We ran r²SCAN on La2MgNbO6 [P21/c] and found that its hole effective mass at 7° from the c* axis is 3.4 m₀, its hole eff. mass (b direction) is 5.4 m₀ and its mh at 7° to [100] is 9.0 m₀.